DFT results

## tetragonal In8Au3Ag (space group P422, No. 89)
DFT (r2SCAN) results
remark: doubtful
density of states within about 0.4 eV of the Fermi level: 0.320 states/eV per atom